At the DFT (r2SCAN) level, an In atom (neighbours O at 2.07, 2.14, 2.17, 2.22 and 2.34 Å; H at 1.82 Å; nearest metal In at 3.17 Å; 1.82 Å from the defect) at interstitial H (charge -1; as H on metal; nearest metals In at 1.8 Å, In at 1.9 Å, Zn at 2.2 Å, Zn at 3.5 Å and In at 3.5 Å) in a-InZnO (In:Zn = 5:1) (remark: such values missed their lab check, which had only other elements; a learned potential made the glass; usually not the lowest form at this charge) shows a ¹¹⁵In nuclear quadrupole coupling constant (C_Q) of 143 MHz and a quadrupole asymmetry parameter η of 0.57.
According to LAK on r2SCAN geometries, an In atom (bonded to 4 O; to 5 O without the defect; 3.53 Å from the defect) at interstitial H (charge +1; as a hydroxyl; nearest metals Zn at 2.3 Å, In at 2.5 Å, In at 2.6 Å, In at 2.8 Å and In at 2.9 Å) in a-InZnO (In:Zn = 1:2) (remark: such values missed their lab check, which had only other elements; a learned potential made the glass) has a ¹¹⁵In nuclear quadrupole coupling constant (C_Q) of -153 MHz.
According to DFT (r2SCAN), an In atom (bonded to 6 O; 2.70 Å from the defect) at interstitial H (charge -1; as a hydroxyl; nearest metals Zn at 2.2 Å, Ga at 2.2 Å, In at 2.7 Å, Zn at 2.8 Å and Ga at 3.1 Å) in amorphous In-Ga-Zn oxide (In:Ga:Zn = 1:2:1) (remark: such values missed their lab check, which had only other elements; a learned potential made the glass; metals trap two of the electrons, and in HSE06 such forms are almost never as stable as charge +1) has a ¹¹⁵In nuclear quadrupole coupling constant (C_Q) of -164 MHz and a quadrupole asymmetry parameter η of 0.59.
According to HSE06 on r2SCAN geometries, an In atom (with a share of the trapped electrons; neighbours O at 2.12, 2.15, 2.28 and 2.56 Å; nearest metal In at 2.97 Å; 4.5 Å from the defect) at interstitial H (charge -1; as a hydroxyl; nearest metals Zn at 2.5 Å, Zn at 2.6 Å, In at 2.7 Å, In at 2.8 Å and In at 2.9 Å) in a-InZnO (In:Zn = 2:1) (remark: such values missed their lab check, which had only other elements; a learned potential made the glass; metals trap two of the electrons, and in HSE06 such forms are almost never as stable as charge +1; includes a lasting rearrangement of the glass) has a ¹¹⁵In nuclear quadrupole coupling constant (C_Q) of 203 MHz and a quadrupole asymmetry parameter η of 0.27.
According to HSE06 on r2SCAN geometries, an In atom (bonded to 5 O; to 6 O without the defect; 2.62 Å from the defect) at an O vacancy holding two H (charge +2; as one H on metal and a hydroxyl; the missing O was bonded to 4 In; nearest metals In at 2.0 Å, In at 2.3 Å, In at 2.4 Å, In at 2.9 Å and In at 4.0 Å) in amorphous In2O3 (remark: such values missed their lab check, which had only other elements; a learned potential made the glass) has a ¹¹⁵In nuclear quadrupole coupling constant (C_Q) of 325 MHz.
According to HSE06 on r2SCAN geometries, an In atom (bonded to 6 O at 2.08 to 2.55 Å) in amorphous In-Ga-Zn oxide (In:Ga:Zn = 2:3:1) (defect-free, quenched sample 3) (remark: such values missed their lab check, which had only other elements; a learned potential made the glass) has a ¹¹⁵In nuclear quadrupole coupling constant (C_Q) of 127 MHz.
According to LAK on r2SCAN geometries, an In atom (bonded to 6 O; 2.75 Å from the defect) at interstitial H (charge +1; as a hydroxyl; nearest metals Zn at 2.4 Å, Ga at 2.6 Å, Zn at 2.6 Å, Zn at 2.7 Å and In at 2.8 Å) in amorphous In-Ga-Zn oxide (In:Ga:Zn = 5:1:6) (remark: such values missed their lab check, which had only other elements; a learned potential made the glass) has a ¹¹⁵In nuclear quadrupole coupling constant (C_Q) of 187 MHz.
At the HSE06 on r2SCAN geometries level, an In atom (bonded to 6 O; 3.50 Å from the defect) at interstitial H (charge -1; as H on metal; nearest metals In at 1.7 Å, Ga at 2.6 Å, In at 2.7 Å, Ga at 2.8 Å and Zn at 2.8 Å) in amorphous InGaZnO_x (In/Ga/Zn molar ratio 1/4/1) (remark: such values missed their lab check, which had only other elements; a learned potential made the glass; usually not the lowest form at this charge) shows a ¹¹⁵In nuclear quadrupole coupling constant (C_Q) of -186 MHz.
At the DFT (r2SCAN) level, an In atom (bonded to 6 O; 3.43 Å from the defect) at interstitial H (charge -1; as H on metal; nearest metals Zn at 1.7 Å, Zn at 1.7 Å, Zn at 2.1 Å, In at 3.4 Å and Zn at 3.5 Å) in a-InZnO (In:Zn = 1:1) (remark: such values missed their lab check, which had only other elements; a learned potential made the glass; usually not the lowest form at this charge; includes a lasting rearrangement of the glass) shows a ¹¹⁵In nuclear quadrupole coupling constant (C_Q) of 231 MHz and a quadrupole asymmetry parameter η of 0.56.
At the DFT (r2SCAN) level, an In atom (bonded to 5 O; to 6 O without the defect; 2.77 Å from the defect) at an O vacancy (charge 0; the missing O was bonded to 3 In and 1 Ga; nearest metals Ga at 1.8 Å, In at 2.0 Å, In at 2.0 Å, In at 2.8 Å and In at 3.6 Å) in a-InGaO (In:Ga = 1:2) (remark: such values missed their lab check, which had only other elements; a learned potential made the glass) shows a ¹¹⁵In nuclear quadrupole coupling constant (C_Q) of 265 MHz and a quadrupole asymmetry parameter η of 0.14.
According to HSE06 on r2SCAN geometries, an In atom (bonded to 6 O; 3.74 Å from the defect) at an O vacancy (charge +2; the missing O was bonded to 2 In and 2 Zn; nearest metals Zn at 2.2 Å, In at 2.5 Å, Zn at 2.6 Å, In at 2.7 Å and Zn at 3.6 Å) in amorphous InGaZnO_x (In/Ga/Zn molar ratio 3/1/1) (remark: such values missed their lab check, which had only other elements; a learned potential made the glass; the sign means little, as η is near 1) has a ¹¹⁵In nuclear quadrupole coupling constant (C_Q) of 180 MHz.
According to HSE06 on r2SCAN geometries, an In atom (bonded to 6 O; 3.50 Å from the defect) at an O vacancy (charge 0; the missing O was bonded to 4 In; nearest metals In at 1.8 Å, In at 2.0 Å, In at 2.4 Å, In at 2.6 Å and In at 3.3 Å) in a-InGaO (In:Ga = 3:1) (remark: such values missed their lab check, which had only other elements; a learned potential made the glass; it may ionize in a larger cell) has a ¹¹⁵In nuclear quadrupole coupling constant (C_Q) of -154 MHz.
At the HSE06 on r2SCAN geometries level, an In atom (bonded to 6 O; 3.70 Å from the defect) at interstitial H (charge -1; as H on metal; nearest metals In at 1.8 Å, In at 2.7 Å, Zn at 2.8 Å, Zn at 2.9 Å and Zn at 3.5 Å) in amorphous InGaZnO_x (In/Ga/Zn molar ratio 2/1/1) (remark: such values missed their lab check, which had only other elements; a learned potential made the glass; usually not the lowest form at this charge) shows a ¹¹⁵In nuclear quadrupole coupling constant (C_Q) of -50 MHz.
At the DFT (r2SCAN) level, an In atom (bonded to 5 O; to 4 O without the defect; 3.84 Å from the defect) at interstitial H (charge -1; as a hydroxyl; nearest metals Zn at 2.5 Å, Zn at 2.5 Å, Zn at 2.7 Å, Ga at 2.8 Å and In at 3.1 Å) in amorphous In-Ga-Zn oxide (In:Ga:Zn = 1:1:2) (remark: such values missed their lab check, which had only other elements; a learned potential made the glass; it may ionize in a larger cell; metals trap two of the electrons, and in HSE06 such forms are almost never as stable as charge +1; includes a lasting rearrangement of the glass) shows a ¹¹⁵In nuclear quadrupole coupling constant (C_Q) of -384 MHz and a quadrupole asymmetry parameter η of 0.51.
At the HSE06 on r2SCAN geometries level, an In atom (bonded to 4 O; to 5 O without the defect; 3.47 Å from the defect) at interstitial H (charge -1; as H on metal; nearest metals In at 1.8 Å, In at 2.0 Å, Ga at 2.7 Å, In at 3.5 Å and In at 3.6 Å) in a-InGaO (In:Ga = 2:1) (remark: such values missed their lab check, which had only other elements; a learned potential made the glass; usually not the lowest form at this charge; includes a lasting rearrangement of the glass) shows a ¹¹⁵In nuclear quadrupole coupling constant (C_Q) of -315 MHz.
At the LAK on r2SCAN geometries level, an In atom (with a share of the trapped electrons; neighbours O at 2.13, 2.14, 2.15 and 2.33 Å; nearest metal In at 2.74 Å; 4.39 Å from the defect) at interstitial H (charge -1; as a hydroxyl; nearest metals Ga at 2.4 Å, In at 2.6 Å, In at 2.7 Å, In at 2.7 Å and In at 3.2 Å) in amorphous InGaZnO_x (In/Ga/Zn molar ratio 10/1/1) (remark: such values missed their lab check, which had only other elements; a learned potential made the glass; metals trap two of the electrons, and in HSE06 such forms are almost never as stable as charge +1; includes a lasting rearrangement of the glass) shows a ¹¹⁵In nuclear quadrupole coupling constant (C_Q) of -185 MHz and a quadrupole asymmetry parameter η of 0.41.
At the DFT (r2SCAN) level, an In atom (bonded to 5 O; 2.80 Å from the defect) at interstitial H (charge +1; as a hydroxyl; nearest metals Ga at 2.7 Å, Ga at 2.7 Å, In at 2.8 Å, In at 2.8 Å and In at 3.0 Å) in amorphous InGaZnO_x (In/Ga/Zn molar ratio 4/1/1) (remark: such values missed their lab check, which had only other elements; a learned potential made the glass) shows a ¹¹⁵In nuclear quadrupole coupling constant (C_Q) of 163 MHz and a quadrupole asymmetry parameter η of 0.37.
At the LAK on r2SCAN geometries level, an In atom (bonded to 5 O; to 6 O without the defect; 2.78 Å from the defect) at an O vacancy with one H 6.8 Å away (charge +1; as H on metal; the missing O was bonded to 2 In, 1 Ga and 1 Zn; the metals nearest to the vacant site are Zn at 1.9 Å, In at 1.9 Å, Ga at 2.3 Å, In at 2.5 Å and In at 3.4 Å) in amorphous InGaZnO_x (In/Ga/Zn molar ratio 3/2/1) (remark: such values missed their lab check, which had only other elements; a learned potential made the glass; includes a lasting rearrangement of the glass) shows a ¹¹⁵In nuclear quadrupole coupling constant (C_Q) of 261 MHz.
At the HSE06 on r2SCAN geometries level, an In atom (with a share of the trapped electrons; neighbours O at 2.14, 2.21, 2.22 and 2.36 Å; H at 1.96 Å; nearest metal Zn at 2.80 Å; 1.93 Å from the defect) at an O vacancy with one H 2.2 Å away (charge -1; as H on metal; the missing O was bonded to 2 In and 1 Ga; the metals nearest to the vacant site are In at 1.4 Å, In at 1.9 Å, Ga at 2.9 Å, Zn at 3.0 Å and Ga at 3.1 Å) in low-density amorphous InGaZnO₄ (5.53 g/cm³) (remark: such values missed their lab check, which had only other elements; a learned potential made the glass; it may ionize in a larger cell; metals trap two of the electrons, and in HSE06 such forms are almost never as stable as charge +1) shows a ¹¹⁵In nuclear quadrupole coupling constant (C_Q) of 151 MHz and a quadrupole asymmetry parameter η of 0.54.
According to HSE06 on r2SCAN geometries, an In atom (bonded to 6 O; 3.89 Å from the defect) at an O vacancy (charge 0; the missing O was bonded to 1 In and 3 Zn; nearest metals Zn at 1.5 Å, In at 1.9 Å, Zn at 2.3 Å, Zn at 2.5 Å and Zn at 3.7 Å) in amorphous In-Ga-Zn oxide (In:Ga:Zn = 2:1:2) (remark: such values missed their lab check, which had only other elements; a learned potential made the glass; the sign means little, as η is near 1) has a ¹¹⁵In nuclear quadrupole coupling constant (C_Q) of 138 MHz.
At the LAK on r2SCAN geometries level, an In atom (bonded to 5 O; to 6 O without the defect; 2.52 Å from the defect) at an O vacancy holding two H (charge 0; as two H on metals; the missing O was bonded to 1 In, 1 Ga and 2 Zn; nearest metals Ga at 1.6 Å, Zn at 1.9 Å, In at 2.5 Å, Zn at 2.7 Å and Zn at 3.4 Å) in amorphous InGaZnO_x (In/Ga/Zn molar ratio 4/2/3) (remark: such values missed their lab check, which had only other elements; a learned potential made the glass; the sign means little, as η is near 1) shows a ¹¹⁵In nuclear quadrupole coupling constant (C_Q) of 253 MHz.
According to HSE06 on r2SCAN geometries, an In atom (bonded to 5 O; 3.65 Å from the defect) at an O vacancy holding one H (charge +1; as H on metal; the missing O was bonded to 2 In and 2 Zn; nearest metals Zn at 1.9 Å, In at 2.2 Å, In at 2.4 Å, Zn at 2.7 Å and Zn at 3.6 Å) in a-InZnO (In:Zn = 1:5) (remark: such values missed their lab check, which had only other elements; a learned potential made the glass) has a ¹¹⁵In nuclear quadrupole coupling constant (C_Q) of 342 MHz.
At the LAK on r2SCAN geometries level, an In atom (bonded to 6 O; 2.06 Å from the defect) at an O vacancy (charge +2; the missing O was bonded to 2 In and 2 Zn; nearest metals In at 2.1 Å, Zn at 2.2 Å, In at 2.6 Å, Zn at 2.8 Å and In at 3.4 Å) in amorphous InGaZnO_x (In/Ga/Zn molar ratio 5/1/3) (remark: such values missed their lab check, which had only other elements; a learned potential made the glass) shows a ¹¹⁵In nuclear quadrupole coupling constant (C_Q) of -79 MHz.
According to DFT (r2SCAN), an In atom (bonded to 6 O at 2.10 to 2.27 Å) in a-InGaO (In:Ga = 1:1) (non-defective cell, melt-quench realization 6) (remark: such values missed their lab check, which had only other elements; a learned potential made the glass) has a ¹¹⁵In nuclear quadrupole coupling constant (C_Q) of 153 MHz and a quadrupole asymmetry parameter η of 0.12.